Relaxed structures from a DFT study of O2 adsorbed on Rh(211) precovered with 5.6 Cl per nm²

They can include metastable forms and reference structures, such as a clean host or a free molecule. Learned potentials proposed many of the starting structures, and made any amorphous part.

A slab (Cl6O2Rh72), relaxed in rev-vdW-DF2 with the first 36 atoms held:
80
Lattice="10.4379 0 0 -2.0876 10.227 0 0 0 22.5" pbc="T T F"
Rh 9.394 0.852 6
Rh 7.307 2.557 6
Rh 5.219 4.261 6
Rh 3.131 5.966 6
Rh 1.044 7.67 6
Rh -1.044 9.375 6
Rh 3.479 0 6.778
Rh 1.392 1.704 6.778
Rh -0.696 3.409 6.778
Rh 7.654 5.114 6.778
Rh 5.567 6.818 6.778
Rh 3.479 8.523 6.778
Rh 5.915 0.852 7.556
Rh 3.827 2.557 7.556
Rh 1.74 4.261 7.556
Rh -0.348 5.966 7.556
Rh 8.002 7.67 7.556
Rh 5.915 9.375 7.556
Rh 0 0 8.334
Rh 8.35 1.704 8.334
Rh 6.263 3.409 8.334
Rh 4.175 5.114 8.334
Rh 2.088 6.818 8.334
Rh 0 8.523 8.334
Rh 2.436 0.852 9.112
Rh 0.348 2.557 9.112
Rh 8.698 4.261 9.112
Rh 6.611 5.966 9.112
Rh 4.523 7.67 9.112
Rh 2.436 9.375 9.112
Rh 6.959 0 9.89
Rh 4.871 1.704 9.89
Rh 2.783 3.409 9.89
Rh 0.696 5.114 9.89
Rh -1.392 6.818 9.89
Rh 6.959 8.523 9.89
Rh 5.221 4.247 10.64
Rh 3.119 5.957 10.629
Rh 1.03 7.661 10.632
Rh 9.372 0.827 10.69
Rh 7.296 2.53 10.68
Rh -1.064 9.376 10.661
Rh 1.367 1.69 11.447
Rh 9.729 3.386 11.4
Rh 7.658 5.085 11.432
Rh 5.543 6.799 11.431
Rh 3.467 8.517 11.399
Rh 1.369 10.201 11.444
Rh 5.888 0.851 12.193
Rh 3.817 2.581 12.184
Rh 1.75 4.277 12.189
Rh -0.339 5.975 12.205
Rh 8.002 7.646 12.184
Rh 5.901 9.336 12.19
Rh 6.286 3.408 13.005
Rh 4.163 5.117 12.953
Rh 2.06 6.817 12.954
Rh -0.007 8.513 12.985
Rh 0.036 0.04 13.06
Rh 8.377 1.735 13.07
Rh 2.46 0.861 13.734
Rh 0.386 2.587 13.728
Rh 8.716 4.311 13.715
Rh 6.587 5.963 13.725
Rh 4.532 7.631 13.717
Rh 2.41 9.358 13.704
Rh 4.839 1.703 14.494
Rh 2.825 3.444 14.486
Rh 0.735 5.251 14.492
Rh -1.372 6.819 14.46
Rh 6.945 8.473 14.508
Rh 4.834 10.196 14.537
O 8.098 1.345 14.924
O 8.138 9.901 14.907
Cl 6.056 3.698 15.369
Cl -0.608 3.569 15.754
Cl 3.523 8.602 15.753
Cl 2.989 1.407 16.054
Cl 2.492 5.185 16.073
Cl 7.774 7.168 16.386

A slab (Cl6O2Rh72), relaxed in rev-vdW-DF2 with the first 36 atoms held:
80
Lattice="10.4379 0 0 -2.0876 10.227 0 0 0 22.5" pbc="T T F"
Rh 9.394 0.852 6
Rh 7.307 2.557 6
Rh 5.219 4.261 6
Rh 3.131 5.966 6
Rh 1.044 7.67 6
Rh -1.044 9.375 6
Rh 3.479 0 6.778
Rh 1.392 1.704 6.778
Rh -0.696 3.409 6.778
Rh 7.654 5.114 6.778
Rh 5.567 6.818 6.778
Rh 3.479 8.523 6.778
Rh 5.915 0.852 7.556
Rh 3.827 2.557 7.556
Rh 1.74 4.261 7.556
Rh -0.348 5.966 7.556
Rh 8.002 7.67 7.556
Rh 5.915 9.375 7.556
Rh 0 0 8.334
Rh 8.35 1.704 8.334
Rh 6.263 3.409 8.334
Rh 4.175 5.114 8.334
Rh 2.088 6.818 8.334
Rh 0 8.523 8.334
Rh 2.436 0.852 9.112
Rh 0.348 2.557 9.112
Rh 8.698 4.261 9.112
Rh 6.611 5.966 9.112
Rh 4.523 7.67 9.112
Rh 2.436 9.375 9.112
Rh 6.959 0 9.89
Rh 4.871 1.704 9.89
Rh 2.783 3.409 9.89
Rh 0.696 5.114 9.89
Rh -1.392 6.818 9.89
Rh 6.959 8.523 9.89
Rh 7.306 2.534 10.65
Rh 5.212 4.251 10.637
Rh 3.121 5.952 10.64
Rh 1.034 7.662 10.636
Rh 9.375 0.82 10.685
Rh -1.065 9.376 10.657
Rh 1.373 1.691 11.432
Rh 9.743 3.392 11.395
Rh 7.649 5.082 11.429
Rh 5.546 6.807 11.423
Rh 3.469 8.515 11.398
Rh 1.371 10.202 11.452
Rh 5.906 0.844 12.213
Rh 3.839 2.563 12.21
Rh 1.757 4.271 12.191
Rh -0.345 5.967 12.205
Rh 8.006 7.662 12.184
Rh 5.877 9.363 12.255
Rh 8.379 1.742 12.978
Rh 6.257 3.403 12.988
Rh 4.18 5.094 12.992
Rh 2.049 6.798 12.964
Rh 0 8.509 12.991
Rh 0.046 0.027 13.055
Rh 2.485 0.856 13.729
Rh 0.37 2.591 13.711
Rh 8.665 4.298 13.708
Rh 6.584 5.94 13.685
Rh 4.514 7.595 13.702
Rh 2.381 9.316 13.711
Rh 4.884 1.756 14.464
Rh 2.88 3.408 14.516
Rh 0.71 5.218 14.497
Rh -1.389 6.806 14.454
Rh 6.912 8.425 14.536
O 8.094 1.286 14.767
Rh 4.809 10.108 14.826
O 8.1 9.856 14.884
Cl 9.684 3.623 15.747
Cl 3.368 8.323 15.684
Cl 2.144 1.514 15.963
Cl 2.434 5.094 16.112
Cl 7.76 7.122 16.386
Cl 5.803 1.28 16.539

A slab (Cl6O2Rh72), relaxed in rev-vdW-DF2 with the first 36 atoms held:
80
Lattice="10.4379 0 0 -2.0876 10.227 0 0 0 22.5" pbc="T T F"
Rh 9.394 0.852 6
Rh 7.307 2.557 6
Rh 5.219 4.261 6
Rh 3.131 5.966 6
Rh 1.044 7.67 6
Rh -1.044 9.375 6
Rh 3.479 0 6.778
Rh 1.392 1.704 6.778
Rh -0.696 3.409 6.778
Rh 7.654 5.114 6.778
Rh 5.567 6.818 6.778
Rh 3.479 8.523 6.778
Rh 5.915 0.852 7.556
Rh 3.827 2.557 7.556
Rh 1.74 4.261 7.556
Rh -0.348 5.966 7.556
Rh 8.002 7.67 7.556
Rh 5.915 9.375 7.556
Rh 0 0 8.334
Rh 8.35 1.704 8.334
Rh 6.263 3.409 8.334
Rh 4.175 5.114 8.334
Rh 2.088 6.818 8.334
Rh 0 8.523 8.334
Rh 2.436 0.852 9.112
Rh 0.348 2.557 9.112
Rh 8.698 4.261 9.112
Rh 6.611 5.966 9.112
Rh 4.523 7.67 9.112
Rh 2.436 9.375 9.112
Rh 6.959 0 9.89
Rh 4.871 1.704 9.89
Rh 2.783 3.409 9.89
Rh 0.696 5.114 9.89
Rh -1.392 6.818 9.89
Rh 6.959 8.523 9.89
Rh 7.3 2.543 10.625
Rh 5.217 4.255 10.626
Rh 3.119 5.954 10.63
Rh 9.374 0.837 10.702
Rh 1.017 7.662 10.652
Rh -1.064 9.37 10.691
Rh 9.726 3.385 11.408
Rh 7.65 5.1 11.432
Rh 5.541 6.795 11.437
Rh 3.463 8.509 11.389
Rh 1.373 10.208 11.442
Rh 1.367 1.679 11.464
Rh 5.896 0.852 12.164
Rh 3.831 2.577 12.179
Rh 1.753 4.261 12.196
Rh -0.334 5.964 12.206
Rh 8.005 7.656 12.164
Rh 5.899 9.345 12.174
Rh 6.248 3.44 12.917
Rh 4.167 5.091 12.957
Rh 2.073 6.806 12.963
Rh -0.005 0.06 13.091
Rh 8.259 1.724 13.094
Rh 0.007 8.572 13.061
Rh 0.35 2.577 13.731
Rh 8.681 4.282 13.697
Rh 6.595 5.953 13.728
Rh 4.521 7.619 13.69
Rh 2.418 9.33 13.693
Rh 2.513 0.929 13.758
Rh 5.013 1.771 14.469
Rh 2.878 3.447 14.503
Rh 0.733 5.197 14.479
Rh 9.005 6.759 14.493
Rh 6.936 8.483 14.493
Rh 4.871 10.147 14.506
O 7.062 1.837 14.81
O 7.933 10.04 14.939
Cl 0.076 8.322 15.453
Cl -0.706 3.487 15.732
Cl 3.664 8.503 15.772
Cl 3.183 1.55 16.07
Cl 2.462 5.157 16.101
Cl 7.077 6.586 16.053

A slab (Cl6O2Rh72), relaxed in rev-vdW-DF2 with the first 36 atoms held:
80
Lattice="10.4379 0 0 -2.0876 10.227 0 0 0 22.5" pbc="T T F"
Rh 9.394 0.852 6
Rh 7.307 2.557 6
Rh 5.219 4.261 6
Rh 3.131 5.966 6
Rh 1.044 7.67 6
Rh -1.044 9.375 6
Rh 3.479 0 6.778
Rh 1.392 1.704 6.778
Rh -0.696 3.409 6.778
Rh 7.654 5.114 6.778
Rh 5.567 6.818 6.778
Rh 3.479 8.523 6.778
Rh 5.915 0.852 7.556
Rh 3.827 2.557 7.556
Rh 1.74 4.261 7.556
Rh -0.348 5.966 7.556
Rh 8.002 7.67 7.556
Rh 5.915 9.375 7.556
Rh 0 0 8.334
Rh 8.35 1.704 8.334
Rh 6.263 3.409 8.334
Rh 4.175 5.114 8.334
Rh 2.088 6.818 8.334
Rh 0 8.523 8.334
Rh 2.436 0.852 9.112
Rh 0.348 2.557 9.112
Rh 8.698 4.261 9.112
Rh 6.611 5.966 9.112
Rh 4.523 7.67 9.112
Rh 2.436 9.375 9.112
Rh 6.959 0 9.89
Rh 4.871 1.704 9.89
Rh 2.783 3.409 9.89
Rh 0.696 5.114 9.89
Rh -1.392 6.818 9.89
Rh 6.959 8.523 9.89
Rh 9.379 0.837 10.642
Rh 7.295 2.548 10.637
Rh 1.033 7.662 10.639
Rh -1.054 9.37 10.642
Rh 5.202 4.259 10.662
Rh 3.123 5.945 10.666
Rh 1.363 1.688 11.437
Rh 9.733 3.401 11.394
Rh 7.655 5.1 11.427
Rh 5.546 6.815 11.428
Rh 3.464 8.519 11.395
Rh 1.376 10.211 11.455
Rh 5.905 0.868 12.21
Rh 3.843 2.553 12.174
Rh 1.732 4.269 12.195
Rh -0.362 5.988 12.217
Rh 8.014 7.669 12.199
Rh 5.917 9.381 12.198
Rh 10.426 0 13.002
Rh 8.329 1.691 12.972
Rh 6.261 3.41 12.99
Rh 2.067 6.809 12.976
Rh -0.006 8.537 12.993
Rh 4.176 5.128 13.074
Rh 2.425 0.835 13.745
Rh 0.317 2.537 13.682
Rh 8.646 4.238 13.709
Rh 6.635 5.959 13.703
Rh 4.525 7.681 13.693
Rh 2.383 9.355 13.718
Rh 6.957 8.549 14.437
Rh 7.066 0.014 14.482
Rh 4.881 1.723 14.542
Rh 2.744 3.328 14.502
Rh 0.762 5.109 14.473
Rh -1.398 6.868 14.538
Cl 4.245 4.961 15.445
O 2.454 1.656 15.71
Cl -0.629 3.398 15.713
Cl 3.545 8.544 15.718
Cl 0.495 6.825 16.035
Cl 6.764 1.723 16.055
O 3.762 1.417 16.151
Cl 7.604 7.489 16.387

A slab (Cl6O2Rh72), relaxed in rev-vdW-DF2 with the first 36 atoms held:
80
Lattice="10.4379 0 0 -2.0876 10.227 0 0 0 22.5" pbc="T T F"
Rh 9.394 0.852 6
Rh 7.307 2.557 6
Rh 5.219 4.261 6
Rh 3.131 5.966 6
Rh 1.044 7.67 6
Rh -1.044 9.375 6
Rh 3.479 0 6.778
Rh 1.392 1.704 6.778
Rh -0.696 3.409 6.778
Rh 7.654 5.114 6.778
Rh 5.567 6.818 6.778
Rh 3.479 8.523 6.778
Rh 5.915 0.852 7.556
Rh 3.827 2.557 7.556
Rh 1.74 4.261 7.556
Rh -0.348 5.966 7.556
Rh 8.002 7.67 7.556
Rh 5.915 9.375 7.556
Rh 0 0 8.334
Rh 8.35 1.704 8.334
Rh 6.263 3.409 8.334
Rh 4.175 5.114 8.334
Rh 2.088 6.818 8.334
Rh 0 8.523 8.334
Rh 2.436 0.852 9.112
Rh 0.348 2.557 9.112
Rh 8.698 4.261 9.112
Rh 6.611 5.966 9.112
Rh 4.523 7.67 9.112
Rh 2.436 9.375 9.112
Rh 6.959 0 9.89
Rh 4.871 1.704 9.89
Rh 2.783 3.409 9.89
Rh 0.696 5.114 9.89
Rh -1.392 6.818 9.89
Rh 6.959 8.523 9.89
Rh 5.218 4.239 10.643
Rh 3.123 5.956 10.621
Rh 1.022 7.661 10.647
Rh 9.373 0.832 10.684
Rh 7.288 2.535 10.685
Rh -1.061 9.369 10.678
Rh 1.358 1.698 11.432
Rh 9.721 3.391 11.403
Rh 7.643 5.084 11.448
Rh 5.546 6.791 11.442
Rh 3.467 8.509 11.398
Rh 1.381 10.199 11.424
Rh 5.891 0.837 12.177
Rh 3.816 2.577 12.192
Rh 1.745 4.268 12.173
Rh -0.329 5.964 12.208
Rh 8.008 7.654 12.164
Rh 5.9 9.339 12.167
Rh 2.081 6.796 12.946
Rh 6.289 3.431 13.042
Rh 4.173 5.118 12.953
Rh 0.009 8.546 13.012
Rh 0.022 0.057 13.061
Rh 8.373 1.73 13.063
Rh 2.47 0.902 13.719
Rh 0.406 2.575 13.743
Rh 8.713 4.304 13.712
Rh 6.613 6 13.742
Rh 4.519 7.637 13.707
Rh 2.426 9.38 13.722
Rh 4.799 1.657 14.461
Rh 2.852 3.421 14.463
Rh 0.769 5.212 14.483
Rh 9.043 6.785 14.505
Rh 6.953 8.511 14.485
Rh 4.838 10.208 14.526
O 8.106 1.354 14.919
O 8.077 9.97 14.918
Cl 0.139 8.411 15.402
Cl 5.939 3.432 15.475
Cl -0.635 3.584 15.75
Cl 3.656 8.576 15.794
Cl 2.48 5.005 16.147
Cl 7.205 6.73 16.125
